{"formula": "low-density a-InGaZnO4 (ρ = 4.75 g/cm³)", "case": "Zn atom (bonded to 4 O; 3.40 Å from the defect) at an O vacancy holding one H (charge +1; as H on metal; the missing O was bonded to 2 In, 1 Ga and 1 Zn; nearest metals Ga at 2.0 Å, In at 2.0 Å, In at 2.5 Å, Zn at 2.8 Å and Zn at 3.5 Å)", "xc": "DFT-r2SCAN", "remark": "not checked against measurements; a learned potential made the glass; without the cell's charged background, about 0.2 eV higher per unit of positive charge; with the core hole its sign may differ", "initial-state Zn 1s core-level binding energy shift relative to the Zn average in the defect-free film [eV]": -0.06, "Zn 1s BE shift (initial state only, same atom, defective minus pristine) [eV]": 0.07}